ScZrCu2 (P4/mmm), (110) surface, 4.5 Å film | PBE | workfunction 3.53 eV
Cu3Ni2(10-11) slab (R-3m), slab thickness = 8.7 Å | PBE | workfunction 4.62 eV
TiCr2S4(001) slab (C2/m), slab thickness = 10.6 Å | r2SCAN+rVV10 (remark: doubtful) | workfunction 4.81 eV
AuSbTe2(11-20) slab (R3m), slab thickness = 6.2 Å | RPBE | workfunction 4.61 eV
MoSTe (R3m), nanosheet, 2-layer-thick film | r2SCAN+D3(BJ) (remark: doubtful) | workfunction 3.44 eV
TiSi2, (001)-cut slab, thickness: approx. 7 Å | PBE+rVV10L | workfunction 4.51 eV
W6Ta(010) slab (Fmmm), slab thickness = 11.2 Å | PBEsol | workfunction 4.86 eV
TiSe, (001)-cut slab, thickness: approx. 9 Å | HSEsol (remark: doubtful: this k-mesh is coarse for a metal) | workfunction 3.96 eV
Al4CuPt(11-20) slab (R-3m), slab thickness = 8.2 Å | optB88-vdW | workfunction 4.71 eV
NiAs-type TiS(10-10) slab, slab thickness = 5.6 Å | PBEsol | workfunction 3.94 eV
NiCoTi2Si2(100) slab (Pmn21), slab thickness = 7.3 Å | PBEsol | workfunction 4.52 eV
Ni2InSb (Pmn21), (100) surface, 3.8 Å film | PBEsol | workfunction 4.30 eV
NbSiC2(11-20) slab (R3m), slab thickness = 4.8 Å | PBE | workfunction 4.25 eV
diamond cubic Sn(111) slab, 11.3 Å thick hydrogen-passivated film | PBE | workfunction 4.64 eV
TaSiAs(100) slab (P4/nmm), slab thickness = 8.7 Å | rVV10 | workfunction 4.74 eV
Sn2CuAu(10-10) slab (P-3m1), slab thickness = 14.7 Å | optB88-vdW | workfunction 4.27 eV